First-principles data

compound, method, remark, result
Ta(CH3)Cl4(ads) → TaCl4(ads) + CH3(ads) on Al3Ta(110) with Al termination, harmonic transition-state theory on RPBE//rev-vdW-DF2, -, "200 °C forward rate constant, log10(k/s⁻¹) 4.8; 300 °C forward rate constant, log10(k/s⁻¹) 5.9; 400 °C forward rate constant, log10(k/s⁻¹) 6.8"
AlH(CH3)Br_ad → Al(CH3)Br_ad + H_ad on Al-terminated γ-TiAl (110), harmonic transition-state theory on rev-vdW-DF2, this method missed its lab check on barriers, "200 °C forward rate constant, log10(k/s⁻¹) 13.0; 300 °C forward rate constant, log10(k/s⁻¹) 13.1; 400 °C forward rate constant, log10(k/s⁻¹) 13.1; log10 of the backward rate constant in site⁻¹ s⁻¹ at 300 °C and unit coverages 8.4; log10 of the reactive sticking coefficient at 300 °C 0.0"